Computed values

In3SbSe2 (I4/mmm), neutral In-on-Se antisite, 30-atom cell | HISS | density of states within about 0.4 eV of the Fermi level 0.224 states/eV per atom
tetragonal Pd$_{4}$Ni (No. 87) | SevenNet-l3i5 (machine-learned potential) | volume 14.6 Å³ per atom
triclinic Pt$_{4}$Cu$_{2}$Al$_{9}$ (No. 2), neutral aluminum antisite on the copper site (AlCu), vs. pure elements, 30 atoms/cell | vdW-DF-cx (remark: doubtful: it includes the strain energy of another functional's geometry) | defect formation energy 1.27 eV
tetragonal LaMn$_{2}$BSi$_{2}$ (No. 123), silicon-site tin (SnSi), 1/8 substitution | PBEsol+DMFT | largest lasting moment of a d shell in the paramagnet 0.761 μB | largest instantaneous moment of a d shell 2.022 μB
Ge3Si (Pm), neutral Si vacancy (site 3 of 4), 64-atom cell, Si-rich | r²SCAN+rVV10 (remark: doubtful) | defect formation energy 2.58 eV
orthorhombic MgCd$_{2}$S$_{2}$Se (No. 44), selenium-site antimony (SbSe), 1/5 substitution | HSE06 | calculated widest gap near the Fermi level 0.991 eV | calculated gap between filled and empty levels 0.991 eV | net spin moment of the cell 1 μB | largest spin moment on one atom 0.319 μB
FePtPd2Ni4 (Pmmm), Au substituting for Ni (next to 4 Ni, 4 Pd and 4 Pt), 1 in 16 | LDA (remark: doubtful: it includes the strain energy of another functional's geometry) | substitution energy 0.47 eV
tetragonal Ti$_{3}$InAl$_{2}$ (No. 123) | PBEsol | elastic constant C33 175.8 GPa | elastic constant C44 101.3 GPa | Poisson's ratio (Hill average) 0.250 | longitudinal speed of sound in a polycrystal 6.354 km/s | transverse speed of sound in a polycrystal 3.669 km/s | elastic Debye temperature 474.9 K
hexagonal NiCu$_{15}$ (No. 187), neutral interstitial hydrogen atom (H$_\text{i}$), calculated in a cell of 48 atoms | BEEF-vdW | density of states within about 0.4 eV of the Fermi level 0.328 states/eV per atom
GaAl2P3 (Pm), S substituting for P (site 4 of 6), 1 in 12 | r²SCAN | substitution energy 0.55 eV
Fe3RuCo2Ni2 (Fmm2) | HSE06 (remark: doubtful: it includes the strain energy of another functional's geometry) | energy of formation -0.01 eV per atom
monoclinic Sr$_{2}$InSn (No. 11) | HSE12s | density of states within about 0.4 eV of the Fermi level 0.449 states/eV per atom
Ba5Nb4O15 (P-3m1), Au substituting for Nb (6-fold site), 1 in 4 | HSE06 | lattice constant a 5.779 Å | lattice constant c 11.81 Å | mean distance from the doped site to its 6 nearest neighbours 2.004 Å | change in volume per atom -0.494 %
trigonal Hf$_{3}$Co$_{2}$Cu$_{3}$ (No. 157), cobalt-site rhodium (RhCo), 1/6 substitution | PBEsol | density of states within about 0.4 eV of the Fermi level 0.756 states/eV per atom
Sn3Ge2 (Cm) | PBEsol | density of states within about 0.4 eV of the Fermi level 0.446 states/eV per atom
tetragonal Ti$_{2}$FeCoSb$_{2}$ (No. 122), neutral interstitial carbon atom (C$_\text{i}$), calculated in a cell of 24 atoms | PBEsol+DMFT | largest lasting moment of a d shell in the paramagnet 0.211 μB | largest instantaneous moment of a d shell 1.707 μB